First-principles data

| formula | symmetry | system | functional | result |
|---|---|---|---|---|
| CoIrNi₂Si₄ | P2₁/m, #11 | - | DFT (PBE) | density 7.807 g/cm³; mean distance to the nearest neighbour 2.318 Å; lattice constant a 5.234 Å; lattice constant b 3.309 Å; lattice constant c 11.81 Å; β of the conventional cell 90.12 ° |
| Cs2O | R-3m | neutral Cs vacancy, 36-atom cell | r2SCAN meta-GGA | net spin moment of the cell 1 μB; largest spin moment on one atom 0.205 μB |